Relaxed structures from a DFT study of P on Si's site next to a vacancy of Si in SiC (P63mc)

They can include metastable forms and reference structures, such as a clean host or a free molecule. Learned potentials proposed many of the starting structures, and made any amorphous part.

A periodic cell (C200PSi198, net moment 3 μB), relaxed in HSE06:
399
Lattice="15.3638 0 0 -7.6819 13.3055 0 0 0 20.1123" pbc="T T T"
Si 9.219 0 0
Si 7.682 2.662 -0.001
Si 10.755 2.661 -0.002
Si -3.072 5.322 -0.002
Si 9.219 5.322 -0.002
Si -4.609 7.983 -0.001
Si -1.536 7.982 0
Si 1.536 7.983 -0.001
Si 4.609 7.983 -0.001
Si -0.001 10.645 -0.002
Si 3.073 10.645 -0.001
C -0.001 0 1.885
C 3.072 0 1.884
C 6.145 0.001 1.884
C 9.218 0 1.887
C 12.291 0 1.885
C -1.536 2.661 1.884
C 1.536 2.662 1.885
C 4.609 2.662 1.884
C 7.681 2.662 1.886
C 10.755 2.661 1.885
C -3.073 5.322 1.885
C 0 5.322 1.885
C 3.073 5.322 1.886
C 6.145 5.322 1.885
C 9.218 5.322 1.885
C -4.61 7.983 1.886
C -1.536 7.983 1.887
C 1.536 7.983 1.886
C 4.609 7.983 1.886
C 7.682 7.984 1.885
C -6.146 10.644 1.884
C -3.073 10.644 1.884
C -0.001 10.645 1.886
C 3.073 10.644 1.886
C 6.146 10.645 1.886
Si 0 1.774 2.512
Si 3.073 1.775 2.51
Si 6.145 1.774 2.512
Si 9.218 1.774 2.513
Si 12.291 1.774 2.513
Si -1.537 4.435 2.513
Si 1.536 4.436 2.513
Si 4.609 4.435 2.513
Si 7.682 4.436 2.513
Si 10.754 4.435 2.513
Si -3.073 7.096 2.513
Si 0 7.096 2.514
Si 3.072 7.097 2.514
Si 6.145 7.096 2.513
Si 9.218 7.096 2.513
Si -4.61 9.758 2.512
Si -1.537 9.758 2.514
Si 1.536 9.758 2.514
Si 4.609 9.758 2.514
Si 7.682 9.758 2.513
Si -6.146 12.418 2.51
Si -3.072 12.418 2.51
Si -0.001 12.419 2.514
Si 3.073 12.419 2.514
Si 6.145 12.419 2.513
C -0.001 1.775 4.405
C 3.072 1.776 4.403
C 6.144 1.775 4.406
C 9.218 1.775 4.405
C 12.29 1.774 4.405
C -1.537 4.436 4.405
C 1.536 4.436 4.407
C 4.608 4.435 4.408
C 7.681 4.436 4.405
C 10.754 4.436 4.405
C -3.074 7.097 4.405
C 0 7.097 4.406
C 3.072 7.097 4.407
C 6.145 7.097 4.407
C 9.217 7.096 4.405
C -4.61 9.758 4.406
C -1.538 9.759 4.408
C 1.535 9.758 4.407
C 4.609 9.758 4.407
C 7.682 9.758 4.408
C -6.147 12.418 4.403
C -3.073 12.419 4.403
C -0.002 12.42 4.408
C 3.072 12.419 4.406
C 6.145 12.419 4.407
Si -0.001 0.001 5.024
Si 3.072 0.001 5.013
Si 6.143 0.001 5.026
Si 9.218 0.001 5.026
Si 12.29 0.001 5.027
Si -1.538 2.662 5.025
Si 1.535 2.662 5.024
Si 4.609 2.661 5.026
Si 7.682 2.663 5.024
Si 10.754 2.662 5.026
Si -3.074 5.323 5.026
Si -0.001 5.323 5.027
Si 3.072 5.323 5.027
Si 6.145 5.323 5.027
Si 9.218 5.323 5.026
Si -1.537 7.983 5.026
Si 1.535 7.984 5.027
Si 4.608 7.984 5.027
Si 7.682 7.983 5.027
Si 10.753 7.983 5.024
Si -6.145 10.645 5.026
Si -3.075 10.646 5.026
Si -0.001 10.645 5.027
Si 3.072 10.645 5.027
Si 6.145 10.645 5.027
C 0 0.001 6.914
C 3.07 0.002 6.9
C 6.139 0.002 6.918
C 9.217 0 6.911
C 12.291 0.001 6.914
C -1.537 2.662 6.912
C 1.536 2.661 6.914
C 4.607 2.658 6.918
C 7.681 2.663 6.909
C 10.754 2.662 6.912
C -3.074 5.323 6.912
C -0.001 5.322 6.914
C 3.072 5.323 6.914
C 6.144 5.321 6.914
C 9.217 5.323 6.913
C -1.538 7.985 6.911
C 1.535 7.984 6.914
C 4.608 7.984 6.914
C 7.682 7.985 6.914
C 10.752 7.984 6.909
C -6.144 10.648 6.918
C -3.078 10.649 6.918
C -0.002 10.646 6.913
C 3.071 10.645 6.914
C 6.145 10.645 6.914
Si 1.54 0.885 7.523
Si 4.597 0.883 7.532
Si 7.681 0.89 7.538
Si 10.753 0.888 7.542
Si 13.827 0.889 7.54
Si -0.002 3.548 7.54
Si 6.146 3.547 7.541
Si 9.217 3.549 7.542
Si 12.289 3.549 7.542
Si 3.072 3.551 7.542
Si -1.538 6.211 7.542
Si 1.535 6.211 7.543
Si 4.609 6.21 7.543
Si 7.682 6.209 7.542
Si 10.754 6.21 7.542
Si -3.076 8.869 7.538
Si -0.002 8.872 7.544
Si 3.071 8.871 7.543
Si 6.145 8.87 7.543
Si 9.22 8.871 7.541
Si -4.611 11.544 7.532
Si -1.537 11.532 7.544
Si 1.534 11.533 7.544
Si 4.607 11.532 7.543
Si 7.679 11.531 7.542
C 1.585 0.859 9.433
C 7.668 0.89 9.422
C 10.753 0.887 9.433
C 13.84 0.888 9.432
C 0.005 3.537 9.432
C 6.138 3.536 9.433
C 9.216 3.548 9.433
C 12.292 3.548 9.433
C 3.072 3.55 9.434
C -1.537 6.211 9.433
C 1.535 6.21 9.434
C 4.609 6.209 9.434
C 7.681 6.21 9.434
C 10.754 6.212 9.433
C -3.082 8.881 9.422
C -0.002 8.872 9.435
C 3.072 8.871 9.435
C 6.146 8.871 9.434
C 9.225 8.883 9.433
C -1.538 11.532 9.432
C 1.533 11.533 9.435
C 4.608 11.532 9.434
C 7.68 11.531 9.434
C 4.547 0.856 9.452
C -4.613 11.601 9.452
P 3.07 0.002 10.08
Si 9.21 0.001 10.059
Si 12.292 0 10.056
Si -1.536 2.661 10.058
Si 1.545 2.667 10.067
Si 4.599 2.667 10.069
Si 7.68 2.658 10.061
Si 10.753 2.661 10.057
Si -3.074 5.324 10.057
Si 0 5.321 10.056
Si 3.072 5.327 10.058
Si 6.143 5.32 10.057
Si 9.219 5.322 10.057
Si -4.607 7.987 10.061
Si -1.541 7.99 10.059
Si 1.534 7.985 10.058
Si 4.608 7.984 10.057
Si 7.683 7.987 10.057
Si -0.001 10.645 10.062
Si 3.07 10.646 10.058
Si 6.141 10.643 10.058
Si -3.064 10.661 10.071
Si 9.208 10.65 10.069
Si -1.546 13.29 10.071
Si 7.681 13.295 10.067
C 2.978 0.055 11.827
C 12.293 0.001 11.94
C 6.283 0.082 11.891
C -1.535 2.661 11.941
C 1.538 2.668 11.943
C 4.61 2.667 11.942
C 7.686 2.673 11.943
C 10.755 2.661 11.941
C -3.073 5.322 11.941
C 0 5.32 11.94
C 3.073 5.325 11.942
C 6.145 5.323 11.942
C 9.218 5.322 11.941
C -1.531 7.977 11.943
C 1.538 7.983 11.942
C 4.609 7.983 11.942
C 7.681 7.984 11.942
C 10.746 7.974 11.944
C -3.075 10.485 11.891
C 0.004 10.642 11.945
C 3.074 10.643 11.943
C 6.144 10.643 11.942
C 9.214 10.641 11.942
C 1.545 13.304 11.943
C 7.677 13.301 11.943
Si 0.003 1.772 12.568
Si 3.088 1.758 12.555
Si 6.14 1.775 12.578
Si 9.216 1.773 12.57
Si 12.291 1.774 12.57
Si -1.537 4.435 12.57
Si 1.537 4.438 12.572
Si 4.608 4.438 12.573
Si 7.684 4.439 12.572
Si 10.755 4.435 12.571
Si -3.073 7.099 12.57
Si 0.002 7.094 12.571
Si 3.073 7.098 12.572
Si 6.145 7.097 12.571
Si 9.216 7.093 12.572
Si -4.613 9.762 12.578
Si -1.531 9.766 12.581
Si 1.537 9.757 12.573
Si 4.608 9.757 12.572
Si 7.679 9.757 12.573
Si -6.124 12.413 12.555
Si -0.005 12.409 12.581
Si 3.075 12.418 12.571
Si 6.144 12.417 12.572
C 3.073 1.768 14.445
C -6.14 12.422 14.445
C 0 1.774 14.459
C 6.149 1.78 14.463
C 9.219 1.774 14.463
C 12.292 1.774 14.462
C -1.536 4.435 14.462
C 1.538 4.434 14.462
C 4.609 4.434 14.462
C 7.683 4.437 14.463
C 10.755 4.435 14.462
C -3.072 7.095 14.463
C 0.003 7.093 14.463
C 3.074 7.096 14.463
C 6.146 7.096 14.462
C 9.217 7.095 14.463
C -4.613 9.751 14.463
C -1.53 9.751 14.466
C 1.538 9.756 14.464
C 4.61 9.757 14.463
C 7.683 9.758 14.462
C 0.009 12.416 14.466
C 3.077 12.418 14.463
C 6.147 12.418 14.462
C -3.069 12.416 14.645
Si 0.004 -0.001 15.075
Si 3.071 0.001 15.073
Si 6.157 0.005 15.073
Si 9.221 -0.001 15.084
Si 12.293 0 15.083
Si -1.535 2.661 15.082
Si 1.539 2.658 15.075
Si 4.609 2.656 15.078
Si 7.683 2.663 15.083
Si 10.755 2.661 15.083
Si -3.072 5.322 15.083
Si 0.001 5.321 15.083
Si 3.074 5.321 15.084
Si 6.146 5.322 15.084
Si 9.219 5.322 15.084
Si -1.534 7.981 15.084
Si 1.537 7.983 15.084
Si 4.61 7.983 15.084
Si 7.683 7.983 15.084
Si 10.754 7.981 15.083
Si -6.141 10.647 15.078
Si -3.071 10.632 15.073
Si 0.001 10.644 15.087
Si 3.074 10.644 15.084
Si 6.147 10.644 15.084
C 0.001 -0.001 16.965
C 3.065 0.004 16.975
C 6.155 0.004 16.976
C 9.222 0 16.971
C 12.292 0 16.97
C -1.535 2.661 16.968
C 1.538 2.66 16.965
C 4.608 2.66 16.966
C 7.684 2.662 16.97
C 10.756 2.661 16.97
C -3.072 5.321 16.97
C 0.001 5.321 16.97
C 3.073 5.322 16.97
C 6.146 5.322 16.97
C 9.219 5.322 16.97
C -4.609 7.981 16.97
C -1.535 7.98 16.971
C 1.537 7.983 16.971
C 4.61 7.983 16.97
C 7.682 7.983 16.97
C -6.145 10.646 16.966
C -3.072 10.634 16.976
C 0.002 10.643 16.972
C 3.074 10.644 16.971
C 6.146 10.644 16.97
Si 1.535 0.888 17.599
Si 4.61 0.884 17.593
Si 7.686 0.888 17.601
Si 10.756 0.887 17.598
Si 13.829 0.886 17.595
Si 0.002 3.547 17.595
Si 3.073 3.547 17.596
Si 6.145 3.547 17.595
Si 9.219 3.548 17.598
Si 12.292 3.548 17.597
Si -1.535 6.208 17.598
Si 1.537 6.209 17.598
Si 4.609 6.209 17.598
Si 7.682 6.209 17.598
Si 10.755 6.209 17.598
Si -3.072 8.866 17.601
Si 0 8.87 17.599
Si 3.073 8.87 17.598
Si 6.146 8.87 17.598
Si 9.22 8.871 17.595
Si -4.606 11.532 17.593
Si -1.537 11.532 17.594
Si 1.537 11.532 17.599
Si 4.61 11.531 17.598
Si 7.683 11.532 17.596
C 1.534 0.888 19.492
C 4.609 0.887 19.489
C 7.685 0.888 19.493
C 10.756 0.887 19.491
C 13.828 0.887 19.488
C 0.001 3.548 19.488
C 3.073 3.548 19.489
C 6.145 3.548 19.489
C 9.219 3.548 19.491
C 12.292 3.548 19.49
C -1.536 6.208 19.491
C 1.537 6.209 19.491
C 4.609 6.209 19.49
C 7.682 6.209 19.49
C 10.755 6.209 19.491
C -3.072 8.867 19.493
C 0 8.87 19.492
C 3.073 8.87 19.491
C 6.146 8.87 19.49
C 9.219 8.871 19.489
C -4.609 11.531 19.488
C -1.536 11.531 19.49
C 1.537 11.532 19.492
C 4.61 11.531 19.491
C 7.682 11.532 19.489
Si 0 0 20.11
Si 3.073 0 20.107
Si 6.146 0 20.108
Si 12.292 0 20.11
Si -1.536 2.661 20.109
Si 1.536 2.661 20.11
Si 4.609 2.66 20.108
Si 0 5.322 20.11
Si 3.073 5.322 20.11
Si 6.145 5.322 20.11
Si 7.682 7.984 20.11
Si -6.145 10.645 20.108
Si -3.073 10.644 20.108
Si 6.146 10.645 20.11

A periodic cell (C200PSi198, charge -1, net moment 2 μB), relaxed in HSE06:
399
Lattice="15.3638 0 0 -7.6819 13.3055 0 0 0 20.1123" pbc="T T T"
Si 6.145 0 -0.001
Si 9.218 0 -0.001
Si 12.291 0.001 -0.002
Si 4.608 2.661 -0.002
Si 7.681 2.662 0
Si 10.755 2.661 -0.002
Si 6.145 5.322 -0.001
Si 9.217 5.323 -0.001
Si 1.536 7.983 -0.002
Si 4.609 7.983 -0.001
Si 7.681 7.983 -0.001
Si -3.073 10.644 -0.002
Si 0 10.644 -0.001
Si 3.072 10.644 0
Si 6.145 10.644 -0.001
C 0 0 1.882
C 3.073 0.001 1.885
C 6.145 0.001 1.886
C 9.218 0 1.886
C 12.292 0.002 1.886
C -1.536 2.662 1.88
C 1.536 2.662 1.882
C 4.609 2.662 1.886
C 7.682 2.662 1.886
C 10.756 2.661 1.886
C -3.073 5.323 1.882
C 0 5.323 1.882
C 3.074 5.323 1.884
C 6.146 5.323 1.886
C 9.218 5.323 1.886
C -4.609 7.984 1.884
C -1.536 7.983 1.885
C 1.536 7.983 1.886
C 4.609 7.984 1.886
C 7.682 7.984 1.886
C -6.145 10.644 1.884
C -3.073 10.645 1.885
C 0 10.645 1.886
C 3.073 10.645 1.886
C 6.146 10.644 1.886
Si -0.001 1.774 2.507
Si 3.072 1.775 2.513
Si 6.146 1.775 2.516
Si 9.219 1.774 2.515
Si 12.295 1.777 2.516
Si -1.537 4.435 2.507
Si 1.537 4.436 2.508
Si 4.609 4.436 2.515
Si 7.682 4.436 2.516
Si 10.755 4.436 2.514
Si -3.073 7.097 2.512
Si 0 7.095 2.513
Si 3.073 7.097 2.515
Si 6.146 7.097 2.516
Si 9.219 7.097 2.516
Si -4.609 9.758 2.515
Si -1.536 9.758 2.515
Si 1.537 9.758 2.516
Si 4.61 9.758 2.516
Si 7.682 9.758 2.516
Si -6.145 12.418 2.512
Si -3.073 12.419 2.515
Si 0.001 12.419 2.516
Si 3.073 12.42 2.515
Si 6.146 12.419 2.514
C 0.001 1.774 4.397
C 3.07 1.777 4.409
C 6.146 1.776 4.407
C 9.221 1.775 4.405
C 12.301 1.78 4.412
C -1.537 4.436 4.397
C 1.537 4.436 4.4
C 4.609 4.436 4.407
C 7.683 4.436 4.407
C 10.756 4.436 4.404
C -3.072 7.098 4.402
C 0.001 7.093 4.409
C 3.074 7.096 4.407
C 6.146 7.097 4.407
C 9.219 7.097 4.407
C -4.609 9.758 4.406
C -1.535 9.757 4.406
C 1.537 9.757 4.407
C 4.61 9.758 4.407
C 7.682 9.758 4.407
C -6.144 12.419 4.402
C -3.073 12.42 4.406
C 0.001 12.419 4.407
C 3.075 12.421 4.405
C 6.147 12.42 4.404
Si 0.002 -0.001 5.025
Si 3.072 0.001 5.029
Si 6.146 0.001 5.03
Si 9.221 0.002 5.031
Si 12.294 0.004 5.03
Si -1.523 2.669 5.028
Si 1.529 2.663 5.014
Si 4.609 2.663 5.031
Si 7.685 2.662 5.031
Si 10.759 2.662 5.03
Si -3.073 5.325 5.025
Si -0.002 5.316 5.014
Si 3.073 5.323 5.03
Si 6.147 5.323 5.03
Si 9.221 5.322 5.032
Si -4.608 7.984 5.029
Si -1.536 7.982 5.028
Si 1.538 7.982 5.031
Si 4.61 7.985 5.03
Si 7.683 7.984 5.031
Si -6.145 10.646 5.029
Si -3.072 10.645 5.029
Si 0.001 10.645 5.03
Si 3.074 10.647 5.031
Si 6.146 10.647 5.032
C 0.003 0.002 6.902
C 3.069 0.011 6.912
C 6.146 0.002 6.914
C 9.222 0.002 6.915
C 12.298 0.017 6.906
C -1.466 2.702 6.935
C 1.493 2.683 6.909
C 4.599 2.663 6.913
C 7.686 2.662 6.914
C 10.773 2.659 6.906
C -3.069 5.325 6.902
C -0.003 5.274 6.908
C 3.072 5.322 6.915
C 6.147 5.323 6.915
C 9.223 5.321 6.916
C -4.607 7.983 6.913
C -1.529 7.975 6.912
C 1.533 7.975 6.913
C 4.61 7.985 6.915
C 7.683 7.984 6.915
C -6.145 10.647 6.913
C -3.071 10.646 6.913
C 0.001 10.644 6.914
C 3.075 10.648 6.914
C 6.146 10.649 6.916
Si 1.523 0.884 7.55
Si 4.609 0.89 7.547
Si 7.685 0.888 7.546
Si 10.762 0.892 7.549
Si 6.147 3.548 7.547
Si -1.546 6.2 7.55
Si 4.611 6.211 7.548
Si 7.686 6.209 7.547
Si -3.07 8.868 7.545
Si 0.002 8.869 7.547
Si 3.073 8.872 7.547
Si 6.147 8.874 7.547
Si 9.221 8.872 7.545
Si -4.61 11.535 7.545
Si -1.535 11.533 7.545
Si 1.538 11.534 7.546
Si 13.842 0.898 7.563
Si 9.232 3.545 7.552
P 0.038 3.57 7.586
Si 3.068 3.557 7.563
Si 12.308 3.556 7.563
Si 1.541 6.202 7.563
Si 10.76 6.207 7.55
Si 4.613 11.545 7.552
Si 7.683 11.538 7.55
C 0.187 3.656 9.267
C 13.824 0.717 9.387
C 1.541 0.888 9.429
C 4.613 0.886 9.435
C 7.68 0.885 9.436
C 10.749 0.884 9.437
C 3.106 3.542 9.442
C 6.154 3.548 9.435
C 9.209 3.542 9.44
C 12.142 3.631 9.387
C -1.534 6.214 9.429
C 1.547 6.242 9.442
C 4.612 6.211 9.436
C 7.685 6.21 9.436
C 10.756 6.221 9.438
C -3.07 8.873 9.434
C 0.001 8.875 9.435
C 3.077 8.878 9.435
C 6.148 8.873 9.436
C 9.22 8.872 9.435
C -4.606 11.533 9.434
C -1.536 11.532 9.435
C 1.534 11.531 9.436
C 4.599 11.527 9.44
C 7.693 11.527 9.438
Si 1.517 2.679 10.019
Si 0.005 5.297 10.019
Si 0.002 0.015 10.07
Si 3.071 0.005 10.054
Si 6.146 0 10.057
Si 9.218 0 10.059
Si 12.288 0.012 10.072
Si 4.621 2.662 10.058
Si 7.683 2.66 10.059
Si 10.763 2.653 10.072
Si -3.059 5.317 10.07
Si 3.07 5.321 10.055
Si 6.148 5.322 10.056
Si 9.226 5.318 10.056
Si -4.608 7.986 10.058
Si -1.534 7.98 10.054
Si 1.543 7.994 10.058
Si 4.61 7.986 10.056
Si 7.684 7.985 10.056
Si -6.143 10.645 10.058
Si -3.072 10.645 10.056
Si 0 10.645 10.057
Si 3.072 10.646 10.059
Si 6.146 10.653 10.056
C 3.071 0 11.94
C 6.144 -0.001 11.943
C 1.524 2.665 11.916
C 4.609 2.66 11.944
C 7.677 2.659 11.945
C -3.075 5.327 11.948
C -0.003 5.31 11.916
C 3.071 5.322 11.941
C 6.145 5.322 11.942
C 9.218 5.321 11.943
C -4.609 7.985 11.944
C -1.537 7.982 11.94
C 1.535 7.984 11.944
C 4.608 7.984 11.942
C 7.682 7.984 11.942
C -6.144 10.644 11.944
C -3.073 10.644 11.942
C -0.002 10.644 11.943
C 3.068 10.642 11.945
C 6.144 10.645 11.943
C -7.68 13.301 11.948
C 1.532 13.303 11.946
C 10.744 2.656 11.952
C 4.599 13.299 11.952
C 13.806 2.649 12.065
Si -0.032 1.788 12.539
Si -1.541 4.401 12.539
Si 3.057 1.781 12.555
Si 6.142 1.774 12.572
Si 9.217 1.774 12.574
Si 12.302 1.781 12.56
Si 1.525 4.429 12.554
Si 4.606 4.434 12.567
Si 7.682 4.434 12.569
Si 10.759 4.429 12.568
Si -3.073 7.091 12.57
Si -0.002 7.08 12.555
Si 3.07 7.094 12.567
Si 6.145 7.096 12.568
Si 9.219 7.095 12.569
Si -4.61 9.757 12.571
Si -1.537 9.754 12.569
Si 1.534 9.755 12.572
Si 4.608 9.759 12.569
Si 7.681 9.76 12.569
Si -6.151 12.422 12.57
Si -3.076 12.42 12.569
Si -0.002 12.418 12.571
Si 3.072 12.418 12.574
Si 6.142 12.425 12.568
C 0.01 1.767 14.461
C 3.069 1.775 14.454
C 6.142 1.773 14.465
C 9.21 1.772 14.467
C 12.27 1.762 14.475
C -1.538 4.448 14.461
C 1.533 4.433 14.455
C 4.608 4.435 14.461
C 7.68 4.434 14.463
C 10.753 4.433 14.465
C -3.075 7.099 14.463
C -0.001 7.093 14.454
C 3.072 7.095 14.461
C 6.144 7.096 14.462
C 9.217 7.096 14.463
C -4.61 9.757 14.464
C -1.538 9.756 14.462
C 1.533 9.756 14.465
C 4.607 9.757 14.463
C 7.68 9.757 14.463
C -6.145 12.416 14.463
C -3.075 12.418 14.462
C -0.004 12.417 14.465
C 3.066 12.414 14.467
C 6.143 12.419 14.465
Si 13.823 2.659 15.05
Si 0 0.005 15.078
Si 3.069 0.002 15.078
Si 6.143 -0.001 15.083
Si 9.216 -0.001 15.084
Si 12.285 0.001 15.084
Si 1.53 2.657 15.075
Si 4.604 2.66 15.078
Si 7.679 2.66 15.083
Si 10.752 2.655 15.084
Si -3.069 5.32 15.078
Si -0.007 5.319 15.075
Si 3.067 5.319 15.076
Si 6.144 5.321 15.081
Si 9.22 5.32 15.081
Si -4.609 7.982 15.082
Si -1.537 7.98 15.078
Si 1.532 7.98 15.078
Si 4.607 7.983 15.081
Si 7.681 7.983 15.081
Si -6.147 10.645 15.082
Si -3.074 10.644 15.081
Si -0.002 10.643 15.083
Si 3.07 10.643 15.083
Si 6.144 10.648 15.081
C 3.071 0.001 16.968
C 6.144 0 16.971
C 9.216 -0.001 16.973
C 1.536 2.662 16.968
C 4.607 2.661 16.968
C 7.679 2.661 16.972
C 10.75 2.662 16.974
C 13.825 2.66 16.958
C 0 5.322 16.968
C 3.071 5.322 16.967
C 6.144 5.322 16.969
C 9.216 5.322 16.97
C 12.288 5.322 16.97
C -1.537 7.982 16.968
C 1.535 7.982 16.968
C 4.608 7.983 16.969
C 7.681 7.983 16.97
C 10.753 7.983 16.97
C -3.074 10.644 16.97
C -0.002 10.644 16.971
C 3.071 10.643 16.972
C 6.144 10.643 16.97
C 9.217 10.644 16.97
C 4.607 13.301 16.974
C 7.68 13.303 16.97
Si 1.533 0.888 17.593
Si 4.607 0.887 17.596
Si 7.681 0.887 17.598
Si 10.754 0.887 17.598
Si 13.826 0.889 17.591
Si -0.005 3.546 17.589
Si 3.07 3.548 17.594
Si 6.143 3.548 17.596
Si 9.217 3.548 17.599
Si 12.292 3.546 17.591
Si -1.537 6.207 17.593
Si 1.534 6.207 17.594
Si 4.607 6.208 17.595
Si 7.681 6.209 17.597
Si 10.754 6.208 17.596
Si -3.073 8.869 17.596
Si -0.001 8.869 17.596
Si 3.071 8.869 17.596
Si 6.144 8.87 17.597
Si 9.217 8.87 17.597
Si -4.611 11.532 17.596
Si -1.538 11.531 17.598
Si 1.535 11.531 17.598
Si 4.608 11.531 17.599
Si 7.68 11.532 17.596
C 1.536 0.887 19.488
C 4.608 0.887 19.49
C 7.681 0.887 19.492
C 10.754 0.887 19.492
C 13.827 0.887 19.487
C -0.001 3.548 19.486
C 3.073 3.549 19.489
C 6.144 3.548 19.491
C 9.217 3.549 19.493
C 12.29 3.548 19.487
C -1.537 6.209 19.488
C 1.536 6.209 19.489
C 4.609 6.209 19.489
C 7.681 6.209 19.49
C 10.753 6.21 19.49
C -3.073 8.87 19.49
C 0 8.87 19.49
C 3.072 8.87 19.491
C 6.145 8.87 19.491
C 9.217 8.87 19.49
C -4.61 11.532 19.49
C -1.537 11.531 19.491
C 1.536 11.531 19.492
C 4.608 11.53 19.493
C 7.681 11.53 19.49
Si -0.001 0 20.107
Si 3.072 0.001 20.11
Si -1.537 2.661 20.105
Si 1.535 2.661 20.106
Si -3.074 5.322 20.107
Si -0.001 5.322 20.106
Si 3.073 5.322 20.109
Si -4.61 7.983 20.11
Si -1.536 7.983 20.11
Si -6.147 10.644 20.11
